When the band of the O-H stretch of weakly hydrogen-bonded OH bonded to Si (the 3rd highest in wavenumber of 3 such; one mode per cell) at the reacting site after the step Hf-O-H* + TiCl4 → Hf-O-TiCl3* + HCl (earlier: HfCl4 binds at O-H and loses Cl as HCl, then H2O replaces the grafted group's Cl with OH, releasing HCl (three times)) on α-cristobalite SiO2(101) slab bearing 4.9 single silanols (≡Si-OH) per square nanometer of surface (slab model with a cell area of 1.6 nm²) is calculated with DFT-PBEsol (remark: not checked against measurements; the product may have lower forms), the surface-normal component of the infrared intensity per cell is 340 km/mol.